Calculated properties

compound, case, method, remark, result
adsorbed magnesium cluster of 3 atoms on clean ZrN(100), most stable flat-lying geometry, r2SCAN+rVV10, the program warned about an electronic state, "minimum Mg–Mg distance within the cluster 3.14 Å; shortest distance to a surface N atom 2.19 Å; sum of the Hirshfeld spin moments of the cluster atoms 0.0 Bohr magnetons; E_adh (vs. isolated cluster at its as-adsorbed geometry, positive if bound) 4.51 eV"
Mg3 cluster on Cu(100), most stable flat-lying geometry, r2SCAN+rVV10, -, "minimum Mg–Mg distance within the cluster 3.44 Å; shortest distance to a surface Cu atom 2.54 Å; net atomic charge summed over the cluster, Bader method 3.19 e; sum of the Hirshfeld spin moments of the cluster atoms 0.0 Bohr magnetons; E_adh (vs. isolated cluster at its as-adsorbed geometry, positive if bound) 6.03 eV"